Simulation summary

Compound	Symmetry	Theory	Result
Cl5CsFeTl2	I4/mcm	r2SCAN+U+rVV10	electron effective mass m_n* (density of states) 4.4 m₀; N_C (300 K) 2.3e+20 cm^-3; ΔE to next CB (same spin) 0.33 eV; hole density-of-states effective mass 20 m₀; valence band effective density of states N_v at 300 K 2.2e+21 cm^-3; VB1–VB2 splitting in the spin channel of the VBM 0.20 eV
Al9Pt2Y	I41/amd	DFT-r2SCAN	product of resistivity and electron mean free path along the least favourable axis 25.8 ×10⁻¹⁶ Ω m²